ZnHgS2 (space group P3m1), at p = 2 GPa by DFT-r2SCAN -> a-axis lattice constant 3.924 Å, length of lattice vector c 6.598 Å, crystallographic density Dx 6.229 g/cm³, mean NN distance 2.366 Å, Zn-site bond length averaged over the 4 nearest neighbours 2.352 Å
CsRb2MnO4 (space group I-42m), at 0.5 GPa by DFT-HSE06 -> a-axis lattice constant 6.707 Å, length of lattice vector c 7.654 Å, crystallographic density Dx 4.079 g/cm³, mean NN distance 2.136 Å, minimum first-shell distance around Cs 3.184 Å, longest Cs bond length in the first coordination shell 3.861 Å
Ca2MnN3 (space group P-1) by DFT-PBEsol -> a-axis lattice constant 5.320 Å, cell parameter along the b axis 5.651 Å, length of lattice vector c 6.239 Å, crystallographic density Dx 3.763 g/cm³, mean NN distance 1.949 Å
Ga2AlN2P (space group P3m1), at 15 GPa by DFT-r2SCAN -> a-axis lattice constant 3.251 Å, length of lattice vector c 8.265 Å, crystallographic density Dx 4.948 g/cm³, mean NN distance 1.968 Å, minimum first-shell distance around Ga 1.910 Å, longest Ga bond length in the first coordination shell 1.958 Å
tetragonal calcium titanate, (001) biaxial strain, ε = -4.5% by DFT-r2SCAN -> a-axis lattice constant 5.131 Å, length of lattice vector c 8.045 Å, crystallographic density Dx 4.264 g/cm³, mean NN distance 2.012 Å, minimum first-shell distance around Ti 1.884 Å, longest Ti bond length in the first coordination shell 2.011 Å; vs experiment: unstrained CaTiO3 (perovskite, Pnma): density 4 g/cm³ (specific gravity); unstrained CaTiO3 (tetragonal I4/mcm): a = 5.498, c = 7.783 Å (high-temperature phase, above 1498 K transition)
AgAlSTe (space group I2_12_12_1) by DFT-PBEsol -> a-axis lattice constant 5.827 Å, cell parameter along the b axis 6.131 Å, length of lattice vector c 11.16 Å, crystallographic density Dx 4.908 g/cm³, mean NN distance 2.435 Å
ReTi2S2Se4 (space group P3m1) by r²SCAN+rVV10 -> a-axis lattice constant 3.400 Å, length of lattice vector c 19.35 Å, crystallographic density Dx 5.676 g/cm³, mean NN distance 2.504 Å
TaPtTe5 (space group Cmcm), (010) biaxial strain, ε = +1.5% by r²SCAN+D3(BJ) -> a-axis lattice constant 3.799 Å, cell parameter along the b axis 13.37 Å, length of lattice vector c 15.73 Å, crystallographic density Dx 8.426 g/cm³, mean NN distance 2.734 Å, minimum first-shell distance around Ta 2.837 Å
MgCoNi3O8 (space group R-3m), (11-20) biaxial strain, ε = -3% by DFT-r2SCAN -> a-axis lattice constant 5.467 Å, length of lattice vector c 14.09 Å, crystallographic density Dx 5.175 g/cm³, mean NN distance 1.868 Å, minimum first-shell distance around Mg 2.042 Å, longest Mg bond length in the first coordination shell 2.092 Å
Hf3ZrNi4Ga2Sb2 (space group C2), ε_[001] = -2.4%, uniaxial by DFT-HSE06 -> a-axis lattice constant 8.345 Å, cell parameter along the b axis 11.96 Å, length of lattice vector c 5.811 Å, crystallographic density Dx 9.922 g/cm³, mean NN distance 2.533 Å, minimum first-shell distance around Sb 2.553 Å
InB3N3P (space group Amm2) by DFT-PBEsol -> a-axis lattice constant 2.596 Å, cell parameter along the b axis 7.764 Å, length of lattice vector c 11.27 Å, crystallographic density Dx 3.220 g/cm³, mean NN distance 1.567 Å, minimum first-shell distance around In 2.226 Å
PbCd2STe2 (space group Imm2), +0.5% biaxial strain in the (001) plane by DFT-HSE06 -> a-axis lattice constant 4.511 Å, cell parameter along the b axis 4.787 Å, length of lattice vector c 19.69 Å, crystallographic density Dx 5.619 g/cm³, mean NN distance 2.764 Å, minimum first-shell distance around Te 2.821 Å